MS-B86bl run on tetragonal AlMg₃Sr₄ (P4/mmm) finished: DOS within ~0.4 eV of EF = 0.761 states/eV per atom
LDA run on orthorhombic AgSr₂GeSi₂ (Fmmm), point defect Oᵢ×, 24-atom cell (remark: doubtful: the average over energy may be far from the value at the Fermi level itself, and can even change the other way) finished: DOS within ~0.4 eV of EF = 0.270 states/eV per atom
rMS-RPBEl run on orthorhombic ruthenium monoboride (Immm) finished: DOS within ~0.4 eV of EF = 0.308 states/eV per atom
optB88-vdW run on ThCr2Si2-type Ru₂BaAs₂, point defect Ru_As×, 25-atom cell finished: DOS within ~0.4 eV of EF = 0.728 states/eV per atom
LDA run on ZrSi2 (C2/c), Zn substituting for Si (next to 2 Si and 6 Zr), 1 in 20 finished: DOS within ~0.4 eV of EF = 0.219 states/eV per atom
r2SCAN run on monoclinic In₄Au₃ (C2/m), point defect V_Au× (next to 1 Au and 7 In), 28-atom cell finished: DOS within ~0.4 eV of EF = 0.385 states/eV per atom
r2SCAN+rVV10 run on tetragonal Al₄AuPt₃Y₂ (P4̄m2), point defect Auᵢ×, 30-atom cell finished: DOS within ~0.4 eV of EF = 0.465 states/eV per atom
HSE12s run on orthorhombic ScSe₅ (Cmcm) (remark: doubtful) finished: DOS within ~0.4 eV of EF = 0.249 states/eV per atom
PBEsol run on triclinic Al₃CaGe (P1), point defect Al_Ge×, 25-atom cell finished: DOS within ~0.4 eV of EF = 0.414 states/eV per atom
rev-vdW-DF2 run on monoclinic Pt₂TiHfSe₈ (P2/m), point defect V_Pt× (site 1 of 2), 24-atom cell finished: DOS within ~0.4 eV of EF = 0.396 states/eV per atom
r2SCAN+D3(BJ) run on monoclinic Rh₄Mg₈Ca (C2/m) finished: DOS within ~0.4 eV of EF = 0.490 states/eV per atom
LDA run on monoclinic In₃Sr₇O₂ (P2/m), point defect Fe_In (next to 2 In and 10 Sr), 1 in 6 finished: DOS within ~0.4 eV of EF = 0.644 states/eV per atom, spin polarization near the Fermi level = -23.90 %, net μ_spin per cell = 3.18 μB, maximum spin magnetic moment on a single atom = 2.820 μB
HISS run on orthorhombic Zn₄AuSr₂Ge₃ (C222) finished: DOS within ~0.4 eV of EF = 0.230 states/eV per atom
AM05 run on CoGaGe (Pnma) finished: DOS within ~0.4 eV of EF = 0.589 states/eV per atom
r2SCAN run on SrMg2InGe (I4mm), Ca substituting for Mg, 1 in 10 finished: DOS within ~0.4 eV of EF = 0.293 states/eV per atom
r2SCAN+D3(BJ) run on 2H-tantalum diselenide, point defect Al_Ta, 1 in 8 (remark: doubtful: the cells may differ in a second way, such as a distortion that only some of them made, so their differences needn't come from the stated change) finished: DOS within ~0.4 eV of EF = 0.465 states/eV per atom
optPBE-vdW run on hexagonal Pb₃InZr₅ (P6₃/mcm), point defect Zn_In, 1 in 4 finished: DOS within ~0.4 eV of EF = 0.704 states/eV per atom
HISS run on rhombohedral VB₃ (R3̄m), point defect v_V×, 32-atom cell finished: DOS within ~0.4 eV of EF = 0.200 states/eV per atom
r2SCAN+rVV10 run on Zr2MoFe3 (R-3m), Ti substituting for Zr, 1 in 12 finished: DOS within ~0.4 eV of EF = 0.714 states/eV per atom, spin polarization near the Fermi level = 0.10 %, net μ_spin per cell = 0.367 μB, maximum spin magnetic moment on a single atom = 2.516 μB
optB88-vdW run on monoclinic In₂IrSr₂ (C2/m) finished: DOS within ~0.4 eV of EF = 0.659 states/eV per atom
rev-vdW-DF2 run on LaSc3Al8 (Cm) finished: DOS within ~0.4 eV of EF = 0.597 states/eV per atom
r2SCAN run on trigonal Al₄CuCo (P3m1), point defect V_Co×, 24-atom cell finished: DOS within ~0.4 eV of EF = 0.406 states/eV per atom, spin polarization near the Fermi level = -2.41 %, net μ_spin per cell = 0.831 μB, maximum spin magnetic moment on a single atom = 0.360 μB
PBEsol run on tetragonal PtIr₆Fe (P4/mmm), point defect V_Fe×, 32-atom cell finished: DOS within ~0.4 eV of EF = 1.190 states/eV per atom, spin polarization near the Fermi level = 10.01 %, maximum spin magnetic moment on a single atom = 2.252 μB
HSE06 run on tetragonal AlPtRh₂ (I4̄m2), point defect Al_Pt×, 32-atom cell finished: DOS within ~0.4 eV of EF = 0.590 states/eV per atom